Simulation summary

[DFT (LDA)] Se6Sn2Zr [P-3m1] (remark: doubtful: the gap is so narrow that the bands may be inverted): hole eff. mass (directional harmonic avg.) = 0.262 m_0
[optB88-vdW] CsIrTe2 [P6_3/mmc]: hole eff. mass (directional harmonic avg.) = 0.970 m_0, arithmetic mean of the Voigt and Reuss shear moduli = 24.97 GPa, Young's modulus E in the Hill approximation = 63.75 GPa, elastic constant C11 = 96.53 GPa, elastic constant C12 = 38.09 GPa
[DFT-r2SCAN] La4O2STe3 [Cm]: hole eff. mass (directional harmonic avg.) = 0.484 m_0, frequency of the highest optical mode at Γ in the computed cell = 416.9 cm-1, mixing energy relative to La2OS2 and La2OTe2 in the Ibam structure = 40.27 meV per atom
[DFT-r2SCAN] Al2Ga2S2Se3Te [P1]: hole eff. mass (directional harmonic avg.) = 0.565 m_0, frequency of the highest optical mode at Γ in the computed cell = 475.1 cm-1, mixing energy relative to GaAlSSe2 and GaAlSTe2 in the Cc structure = 4.664 meV per atom
[MVS] CsF6LiTi [P312]: hole eff. mass (directional harmonic avg.) = 2.680 m_0
[DFT-PBEsol] BeS2Zn [Pmc2_1]: hole eff. mass (directional harmonic avg.) = 0.574 m_0, arithmetic mean of the Voigt and Reuss shear moduli = 46.17 GPa, Young's modulus E in the Hill approximation = 117.7 GPa, E − E(I-42d) = 12.47 meV per atom, Poisson's ratio (Hill) = 0.275
[LMBJ] PdPt3Ag2S6 [C2/m] (remark: doubtful): hole eff. mass (directional harmonic avg.) = 1.628 m_0
[MN12-L] CsIO6Pd [P312] (remark: doubtful): hole eff. mass (directional harmonic avg.) = 3.634 m_0